Calculated properties

According to PBEsol, TlAlPAs (Cc) has an average electron effective mass of 0.04 m_e.